At the r2SCAN meta-GGA level, an In atom (bonded to 6 O at 2.09 to 2.51 Å) in amorphous In2O3 (defect-free, quenched sample 7) (remark: such values missed their lab check, which had only other elements; a learned potential made the glass) shows a ¹¹⁵In quadrupole coupling C_Q (eQV_zz/h) of 284 MHz and an EFG asymmetry parameter η of 0.67.

According to optB88-vdW//rev-vdW-DF2, adsorbed CO on the Ni-terminated δ-phase Ni₂Si(100) slab (lattice parameters b < a < c) with a preadsorbed Si coverage of 15.3 nm⁻² (surface cell area 1.05 nm²) (remark: the same calculation in rev-vdW-DF2 missed its lab check on clean surfaces; the surface itself rearranges) has an E_ads (negative if bound) of -0.72 eV and a change in adsorption energy relative to the clean surface (positive = weaker binding) of 1.06 eV.

At the rev-vdW-DF2 with HSE06 band edges level, interstitial Ar in Aurivillius-phase SrBi2Ta2O9 [Cmc21] (with the pure elements as reservoirs) (remark: a lower state may be missing; not checked against measurements) shows a midgap formation energy of 3.79 eV and a thermodynamically stable charge state at E_F = E_VBM + E_g/2 of 0.00 e.

According to HSE06 hybrid DFT, the complex formed by a missing As atom and a Ga-on-As antisite (VAs–GaAs) in gallium monoarsenide (GaAs) (energetically preferred configuration in each charge state) has a ΔE_form at ε_vol = -1.5% (hydrostatic), q = +1, E_F at VBM of 158 meV, a ΔE_form at ε_vol = +1.5% (hydrostatic), q = +1, E_F at VBM of -165 meV, a ΔE_f at -2% biaxial strain in the (001) plane, lowest-energy defect orientation, q = +1, E_F = E_VBM of 184 meV, a ΔE_f at +2% biaxial strain in the (001) plane, lowest-energy defect orientation, q = +1, E_F = E_VBM of -191 meV, a formation enthalpy change of the defect in charge state +1 with uniaxial loading along [110] to -1% strain, preferred orientation, Fermi energy at the valence-band edge of 65 meV and a formation enthalpy change of the defect in charge state +1 with uniaxial loading along [110] to +1% strain, preferred orientation, Fermi energy at the valence-band edge of -46 meV.

According to RPBE on rescaled r2SCAN geometries, a free-standing 1.25 nm diameter [2-1-10] nanowire of Re [P63/mmc] (23 atoms per repeat, 300 K, current along the wire) (remark: not checked against measurements) has a ballistic Landauer conductance of 18.7 G₀, a ballistic Landauer conductance per cross-sectional area G/A of 1.16 ×10¹⁵ S/m², a ballistic conductance per area normalized to the bulk value of 1.06 and a σ/σ_bulk (same constant τ) of 0.820.

At the RPBE//rev-vdW-DF2 level, TaI5 adsorbed on Al-terminated Al3Ta(110) precovered with 3.6 CH3CH(CH2)CH3 per nm² (1.4 nm² cell) (remark: the same calculation in rev-vdW-DF2 missed its lab check on clean surfaces; the layer rearranges into a higher form than its reference, and a lower one may exist; an adsorbed state may be short-lived; it binds differently on the clean surface) shows a change in adsorption energy relative to the clean surface (positive = weaker binding) of 2.48 eV.

At the r2SCAN+rVV10 level, the etch step (*N)2(*NH)SiF + HCl(g) → (*N)(*NH)SiClF + *NH (HCl breaking the Si-N back bond (to *N)) on amorphous Si₃N₄ surface bearing 4.3 fluorine atoms and 4.3 NH groups per square nanometer (site: Si, initial bonds: F 1.59 Å, N 1.69 Å, N 1.80 Å, N 1.84 Å, bond broken: 1.80 Å, cell area: 1.16 nm²) (remark: one patch of a glass that a learned potential made; one site of one small amorphous model; the surface is metastable, as it has a lower form; so low a frequency is only rough) shows a lower limit on the imaginary-mode frequency ν_i at the saddle point of 125 1/cm.

According to r2SCAN meta-GGA, an O atom (bonded to 2 Ga and 2 Zn; 3.69 Å from the defect) at an O vacancy (charge 0; the missing O was bonded to 4 Zn; nearest metals Zn at 1.6 Å, Zn at 1.7 Å, Zn at 1.8 Å, Zn at 1.8 Å and Ga at 3.5 Å) in a-InGaZnO (In:Ga:Zn = 1:1:4) (remark: such values missed their lab check; a learned potential made the glass) has a C_Q(¹⁷O) of 1.76 MHz and an EFG asymmetry parameter η of 0.55.

According to r2SCAN on HSE06 geometries, the complex formed by a missing Y atom and a N substitutional on O (VY–NO) in cubic yttrium(III) oxide (charge +1, spin 1/2, on the Y site with 6 O at a mean 2.28 Å, about C1 symmetry, nucleus: O with 1 N at 1.36 Å and 3 Y at 2.43 to 2.74 Å, 1.36 Å from the atom with the most spin, mean of 2 alike) (remark: in a test radical the isotropic part was over 25% off the all-electron value) has an isotropic ¹⁷O HFCC of -25.5 MHz and an axial component of the ¹⁷O hyperfine tensor, (A∥ − A_iso)/2 of -26.3 MHz.

According to r2SCAN meta-GGA, a Ga atom (bonded to 5 O at 1.91 to 2.13 Å) in amorphous ternary oxide containing indium and gallium in a mole ratio of 1 to 2 (no defects, quench #7) (remark: such values missed their lab check; a learned potential made the glass; the sign means little, as η is near 1) has a C_Q(⁷¹Ga) of 15.8 MHz and an EFG asymmetry parameter η of 0.91.

At the r2SCAN meta-GGA level, a Ti interstitial (Tiᵢ) in ruthenium monosilicide (RuSi) [#221] (remark: not checked against measurements; it pushes an atom of Si off its site) shows a heat of solution of Ti from bulk titanium of 5.51 eV.

According to PBEsol on rescaled r2SCAN geometries, an isolated [0001] nanowire with a diameter of 0.82 nm, made of Pd₂Al₃ [#164] (17 atoms per unit cell, composition Al₁₀Pd₇, T = 300 K, transport along the wire axis) (remark: not checked against measurements) has a ballistic Landauer conductance of 4.35 G₀, a ballistic Landauer conductance per cross-sectional area G/A of 0.647 ×10¹⁵ S/m², a ballistic conductance per area normalized to the bulk value of 1.40 and a σ/σ_bulk (same constant τ) of 0.963.

According to r2SCAN on r2SCAN+rVV10 geometries, an O atom (in Cl3HOW; bonded to H and W; accepting an H bond from O) of the adsorbed product of the step O-WCl4* + H2O → O-WCl3(OH)* + HCl (earlier: WCl5 binds at O-H and loses Cl as HCl) on hydroxylated α-Al2O3(0001), with 15.3 bridging OH per nm² (coverage 0.73 per nm²) (remark: the product may have lower forms) has an atoms-in-molecules (AIM) charge on O in the ground state of -1.13 e, a Bader charge on O in the core-hole state, including the charge of the hole of -0.76 e and a gain in QTAIM electron population of the adsorbate due to the core hole (exaggerates the charge transfer) of 0.24.

According to r2SCAN meta-GGA, an added nitrogen atom in amorphous Ti₃₅Si₂₂N₄₃ (mean over cells, migration-limiting transition state of the easiest endless route) (remark: a learned potential made the glass) has a distance from N to the nearest host atom of 1.75 Å and a N coordination number of 4.

At the RPBE ΔSCF on r2SCAN+rVV10 geometries level, a C atom (bonded to H and 2 C; one of 5 alike) of intact adsorbed aniline on clean Si-Co-Si trilayer-terminated CoSi₂(111) (adsorbate coverage of 0.91 per nm²) (remark: not checked against measurements) shows a core-level C 1s binding-energy shift (relative to C bonded to H and 2 C in gaseous aniline, a mean over 5 such atoms, after adding the adsorbate-free surface's work function) of -0.32 eV.

According to r2SCAN meta-GGA, an In atom (neighbours O at 2.14, 2.17, 2.18, 2.24 and 2.27 Å; H at 1.93 Å; nearest metal Zn at 3.19 Å; 1.93 Å from the defect) at an O vacancy with one H 2.2 Å away (charge 0; as H on metal; the missing O was bonded to 2 In and 1 Ga; the metals nearest to the vacant site are Ga at 1.7 Å, In at 2.0 Å, In at 2.4 Å, Ga at 3.4 Å and Zn at 3.5 Å) in a-InGaZnO (In:Ga:Zn = 3:1:2) (remark: not checked against measurements; a learned potential made the glass; this method's Ga and In couplings were 30 to 70% too small in two measured radicals; the isotropic part lacks core polarization; this form is never the stable one in HSE06) has an A_iso(¹¹⁵In) of 242 MHz, a ¹¹⁵In HFCC (smallest-magnitude principal component) of 225 MHz, an A_mid(¹¹⁵In) (hyperfine principal value of intermediate magnitude) of 227 MHz and a largest-magnitude eigenvalue of the In-115 hyperfine matrix of 274 MHz.

At the transition-state theory on PBEsol level, a single Zn adatom at a B step (with a triangular microfacet) of Rh(111) (remark: the same calculation in r2SCAN+rVV10 missed its lab check on barriers) shows an edge-diffusion jump rate per path along the base of the step at 25 °C of 1.4e+06 s⁻¹, an edge-diffusion jump rate per path along the base of the step at 100 °C of 2.4e+07 s⁻¹, an edge-diffusion jump rate per path along the base of the step at 250 °C of 6.3e+08 s⁻¹ and an edge-diffusion jump rate per path along the base of the step at 400 °C of 3.8e+09 s⁻¹.

According to r2SCAN+rVV10, Al-doped tetragonal (P42/nmc) HfO₂ with Al on 12.5% of cation sites and compensating vacancies on 3.12% of O sites (coherent with the (111) plane of the polar phase at 0% biaxial strain, in its own most stable orientation, one SQS supercell (Hf₂₈Al₄O₆₂)) (remark: this method missed its lab check; a more distorted form of the stress-free polar phase is lower; the tetragonal cell is distorted, and is tetragonal only on average) has a relative energy (polar Pca2_1 film = 0) of -50.5 meV per formula unit.

At the HSE06 on r2SCAN+rVV10 geometries level, AlN:Zn,O (rock salt, Zn cation fraction 4.17%, O anion fraction 4.17%) (fully relaxed, single Al₄₆Zn₂N₄₆O₂ SQS) (remark: this method missed its lab check) shows a calculated bandgap (counting any defect levels) of 5.92 eV.

According to HSE06 on r2SCAN+rVV10 geometries, vacancy-compensated Pr-doped ZrO₂ (monoclinic, P21/c) with 6.25% Pr on cation sites and 1.56% vacancies on O sites (fully relaxed, single Zr₃₀Pr₂O₆₃ SQS) (remark: not checked against measurements) has a ΔE vs. Pca2_1 of -37.2 meV per formula unit.

According to PBEsol on HSE06 geometries, Fe on Ga's site next to Zn on Ga's site in β-Ga2O3 [C2/m] (charge 0, spin 2, on the Ga site with 4 O at a mean 1.84 Å and the Ga site with 6 O at a mean 2.00 Å, about C1 symmetry, nucleus: O with 3 Ga at 1.88 to 2.12 Å and 1 Fe at 1.99 Å, 1.99 Å from the atom with the most spin) has an isotropic ¹⁷O HFCC of -8.23 MHz, an axial component of the ¹⁷O hyperfine tensor, (A∥ − A_iso)/2 of -1.56 MHz, a nuclear quadrupole coupling constant of ¹⁷O of 2.08 MHz and a Voronoi spin population of the atom of 0.049 electrons.

According to HSE06 on r2SCAN geometries, a Ga atom (neighbours O at 1.80, 1.84, 1.84 and 1.94 Å; nearest metal Ga at 3.29 Å; 2.43 Å from the defect) at interstitial H (charge +1; as a hydroxyl; nearest metals Ga at 2.4 Å, In at 2.6 Å, In at 2.7 Å, In at 3.4 Å and In at 3.6 Å) in amorphous In-Ga oxide (In:Ga = 3:1) (remark: such values missed their lab check; a learned potential made the glass) has a C_Q(⁷¹Ga) of 23.5 MHz and an EFG asymmetry parameter η of 0.88.

At the r2SCAN+rVV10 level, Al-doped tetragonal (P42/nmc) ZrO₂ with Al on 12.5% of cation sites and compensating vacancies on 3.12% of O sites (coherent with the (001) plane of the polar phase at -2% biaxial strain, in its own most stable orientation, one SQS supercell (Zr₂₈Al₄O₆₂)) (remark: not checked against measurements; the tetragonal cell is distorted, and is tetragonal only on average) shows a shortest lattice parameter of the pseudocubic cell of 4.915 Å, a length of the middle pseudocubic axis of 5.116 Å and a longest pseudocubic lattice parameter of 5.171 Å.

At the optB88-vdW//rev-vdW-DF2 level, dissociation of adsorbed MoOCl₄ into MoOCl₃* and Cl* on Si-terminated Mo₃Si(110) bearing 3.0 N(CH₃)₂ per nm² (surface cell area 1.35 nm²) (remark: the same calculation in rev-vdW-DF2 missed its lab check on clean surfaces' barriers; the layer rearranges into a higher form than its reference, and a lower one may exist) shows a forward activation barrier from the adsorbed reactant of 0.22 eV, a transition-state energy relative to the gas-phase reactant of -3.06 eV and a ΔΔE_TS (covered − clean, each vs. gas phase) of 0.39 eV.